r²SCAN+rVV10 predicts that a free-standing Hf0.5Zr0.5O2 slab (parent phase: polar orthorhombic Pca21, orientation: (101), cation layers: 16) (polar axis c, Hf and Zr in alternate planes, bare) (remark: not checked against measurements; it may have no barrier to the lower form; only metastable) has a mean bond length in cation layer 7 (counted from the polarization's positive face) of 2.127 Å, a mean bond length in cation layer 8 (counted from the polarization's positive face) of 2.127 Å, a mean bond length in cation layer 9 (counted from the polarization's positive face) of 2.127 Å, a mean bond length in cation layer 10 (counted from the polarization's positive face) of 2.127 Å, a mean bond length in cation layer 11 (counted from the polarization's positive face) of 2.127 Å and a mean bond length in cation layer 12 (counted from the polarization's positive face) of 2.125 Å.